* Li2MgSnSe3S [#1]: DFT (r2SCAN) harmonic average of the effective mass of holes over crystal directions 0.641 m_e
* Mg2SnSiP4 [#82]: DFT (r2SCAN) harmonic average of the effective mass of holes over crystal directions 0.450 m_e, Hill shear modulus 33.92 GPa, aggregate Young's modulus Y (VRH) 87.78 GPa, maximum zone-centre vibrational frequency of the computational cell 462.1 1/cm, mixing energy relative to MgSiP2 and MgSnP2 in the I-42d structure 4.572 meV atom⁻¹, ν_VRH 0.294